CaZnAl (space group C2/m), neutral O interstitial, periodic cell with 36 atoms by PBEsol -> DOS within ~0.4 eV of EF 0.468 states/eV per atom
Ca2IrB (space group R3m), Al substituting for B, 1 in 13 by r2SCAN -> DOS within ~0.4 eV of EF 0.537 states/eV per atom
PdSn2 (space group Fm-3m) by PBEsol (remark: doubtful) -> DOS within ~0.4 eV of EF 0.398 states/eV per atom
SrNi6P2 (space group P4/mmm), neutral P vacancy, 36-atom cell by PBEsol -> DOS within ~0.4 eV of EF 1.212 states/eV per atom, net spin magnetization integrated over the cell 0.000 Bohr magnetons, highest spin moment of any atom 0.000 Bohr magnetons
Hf2TiMo3N6 (space group P1) by r2SCAN -> DOS within ~0.4 eV of EF 0.293 states/eV per atom
Ti2W5C3N4 (space group P3m1), P substituting for N (site 2 of 4), 25% P by PBEsol -> DOS within ~0.4 eV of EF 0.380 states/eV per atom
La2Zn4SnGe3 (space group P-4m2), neutral B interstitial, 30-atom cell by HSE06 -> DOS within ~0.4 eV of EF 0.231 states/eV per atom
BaGaP2O8 (space group C2/m) by r2SCAN -> DOS within ~0.4 eV of EF 0.681 states/eV per atom